r2SCAN on r2SCAN+rVV10 geometries gives a C atom (in C2H3O2; bonded to 2 O and C) of reacted acetic acid (split into C2H3O2 (on Si) and H (on N)) on bare β-Si3N4 (10-10) surface (adsorption density 0.76 nm⁻²) (remark: other products may be lower; less sure, as electrons probably drifted into a level that the hole pulls down) a Q_Bader of C (final state, incl. core-hole charge) of 0.37 e and an extra electrons in the adsorbate's Bader volumes with the core hole relative to the ground state (overestimate of charge transfer) of 0.85. r2SCAN on r2SCAN+rVV10 geometries gives a C atom (bonded to H and 2 C, and to 3 Co of the surface; one of 2 alike) of intact adsorbed Mo(C6H6)2 on pristine cobalt (0001) substrate (adsorption density 1.19 nm⁻²) (remark: partly dissociated, with a bond stretched by over 18%) an atoms-in-molecules (AIM) charge on C in the ground state of -0.28 e, a Q_Bader of C (final state, incl. core-hole charge) of -1.23 e and an extra electrons in the adsorbate's Bader volumes with the core hole relative to the ground state (overestimate of charge transfer) of 0.91. r2SCAN on r2SCAN+rVV10 geometries gives a C atom (bonded to 2 H, C and S) of intact adsorbed BuSH on clean m-HfO2(-111) (adsorption density 0.76 nm⁻²) an atoms-in-molecules (AIM) charge on C in the ground state of -0.07 e, a Q_Bader of C (final state, incl. core-hole charge) of -1.06 e and an extra electrons in the adsorbate's Bader volumes with the core hole relative to the ground state (overestimate of charge transfer) of 0.17. r2SCAN on r2SCAN+rVV10 geometries gives a C atom (bonded to 3 C and Ru) of intact adsorbed Ru(EtCp)2 on bare Ge(100) in the p(2×2) buckled-dimer reconstruction (adsorption density 0.78 nm⁻²) (remark: partly dissociated, with a bond stretched by over 18%) an atoms-in-molecules (AIM) charge on C in the ground state of -0.02 e. r2SCAN on r2SCAN+rVV10 geometries predicts that a C atom (in a molecule with no bond to the surface; bonded to 3 H and C; one of 3 alike) of intact adsorbed (2,4-dimethylpentadienyl)(ethylcyclopentadienyl)ruthenium on hydroxylated (0001) surface of α-Al2O3 with a bridging OH density of 15.3 nm⁻² (adsorption density 0.73 nm⁻²) has an atoms-in-molecules (AIM) charge on C in the ground state of 0.06 e, a Q_Bader of C (final state, incl. core-hole charge) of -1.11 e and an extra electrons in the adsorbate's Bader volumes with the core hole relative to the ground state (overestimate of charge transfer) of 0.05. r2SCAN on r2SCAN+rVV10 geometries gives a C atom (in C8H21N2Si; bonded to N and 3 C; one of 2 alike) of reacted SiH2(NHtBu)2 (split into C8H21N2Si (on O) and H (on Mo)) on p(2×1)-O/Mo(110) (0.5 ML, threefold hollow) (adsorption density 0.55 nm⁻²) (remark: other products may be lower) an atoms-in-molecules (AIM) charge on C in the ground state of 0.41 e, a Q_Bader of C (final state, incl. core-hole charge) of -0.68 e, an extra electrons in the adsorbate's Bader volumes with the core hole relative to the ground state (overestimate of charge transfer) of 0.21 and a full span of initial-state C 1s XPS shifts within the set of like atoms (highest − lowest) of 0.15 eV. r2SCAN meta-GGA gives the Rh interstitial (Rh_i) in 4H-silicon carbide in P63mc (4H host, defect charge +3) a C Bader charge averaged over 3 atoms of the type with the lower signed value among 2 types 2.2 Å from the defect center of -2.47 e, a C Bader charge averaged over 3 atoms of the type with the higher signed value among 2 types 2.2 Å from the defect center of -2.38 e, a Si Bader charge averaged over 3 atoms located 2.2 Å from the center of the defect of 2.67 e, a Si Bader charge averaged over 3 atoms located 2.7 Å from the center of the defect of 2.73 e and a Si Bader charge averaged over 3 atoms located 3.6 Å from the center of the defect of 2.73 e. r2SCAN meta-GGA gives a C–Ca defect pair (C_O–Ca_Zr) in monoclinic zirconia (charge -2, on the O site with 3 Zr at 2.05 to 2.16 Å, atom: C with 1 O at 1.54 Å and 3 Zr at 2.18 to 2.38 Å, part of the defect) a QTAIM atomic charge of C in the ground state of -0.91 e.